DFT results

We ran HSE06 on PbPoSn2Te2 (space group #139) (carriers: electrons) and found that its electron mass in HSE06 without spin-orbit coupling, in the lightest direction is 0.13 mₑ, its electron mass in HSE06 without spin-orbit coupling, in the heaviest direction is 0.15 mₑ, its assured density-of-states mass of the electrons in HSE06 without spin-orbit coupling is 0.32 mₑ, its complexity factor of the electrons in HSE06 without spin-orbit coupling is 3.6, its assured complexity factor of the electrons in HSE06 without spin-orbit coupling is 3.6 and its least vertical distance from the electrons' band to the next, near its edge, in HSE06 without spin-orbit coupling is 0.43 eV.